Computed values

Within a test of r2SCAN's magnetic order (no splitting calculated), CaV2O5 (C2/c) is found to have an average altermagnetic spin splitting (HSE06) of 0.000 eV. MnMo2O4 (R-3m) was studied in a test of r2SCAN+U's magnetic order (no splitting calculated), where its average altermagnetic spin splitting (HSE06) equals 0.000 eV.